r²SCAN+rVV10 predicts that ordered W0.75Mo0.25O3 (P4) has a formation energy from the elements of -2.26 eV atom⁻¹.
PET-OMAD-S (machine-learned potential) gives SnGe2 (P3m1) a formation energy from the elements of 0.06 eV atom⁻¹.
MACE-MPA-0 (machine-learned potential) predicts that Hf3Zr4In (Pmm2) has a formation energy from the elements of -0.06 eV atom⁻¹.
r²SCAN predicts that Cs2BaV4O12 (P4/mmm) has a formation energy from the elements of -2.72 eV atom⁻¹.
rev-vdW-DF2 predicts that ZnGe2HfO5 (P3m1) has a formation energy from the elements of -1.89 eV atom⁻¹.
PW91 gives ordered Ga1.5Al0.5O3 (R3) (remark: doubtful: it includes the strain energy of another functional's geometry) a formation energy from the elements of -2.14 eV atom⁻¹.
GGA-PBE gives Pb3CGe2 (Cm) (remark: doubtful: it includes the strain energy of another functional's geometry) a formation energy from the elements of 0.74 eV atom⁻¹.
r²SCAN+D3(BJ) gives In6P5As (C222) (remark: doubtful: it includes the strain energy of another functional's geometry) a formation energy from the elements of -0.36 eV atom⁻¹.
PET-OMat-S (machine-learned potential) predicts that Ti2Nb3MoN6 (Cm) has a formation energy from the elements of -1.12 eV atom⁻¹.
MACE-MPA-0 (machine-learned potential) predicts that Li8Se3O (Pm-3m) has a formation energy from the elements of -1.30 eV atom⁻¹.
GGA-PBEsol gives Zr2SiN4 (Pm) a formation energy from the elements of -1.22 eV atom⁻¹.
PET-MAD-S 1.6 (machine-learned potential) gives Ge2SnSe2Te (Imm2) a formation energy from the elements of -0.18 eV atom⁻¹.
r²SCAN predicts that V6AuSi (Pm-3) (remark: doubtful: it includes the strain energy of another functional's geometry) has a formation energy from the elements of -0.27 eV atom⁻¹.
DFT-LDA gives ordered In0.2Ga0.4Al0.4As (Cm) a formation energy from the elements of -0.37 eV atom⁻¹.
SCAN gives scandium orthoniobate (P-4m2) a formation energy from the elements of -3.31 eV atom⁻¹.
r²SCAN+D3(BJ)-ATM gives ordered Sc0.25In0.5Al0.25N (C2) a formation energy from the elements of -0.79 eV atom⁻¹.